{"compound": "CoNi3Si8", "space_group": "Pm-3m, no. 221", "system": "neutral Si vacancy defect (v_{Si}), 24 atoms per supercell", "method": "LDA", "DOS near E_F (about ±0.4 eV) [states/eV per atom]": 0.254}
{"compound": "MnP-type palladium monogermanide", "space_group": "Pnma, no. 62", "system": "Si-for-Ge substitution (Si_{Ge}), 12.5% Si-doped", "method": "PBE", "DOS near E_F (about ±0.4 eV) [states/eV per atom]": 0.288}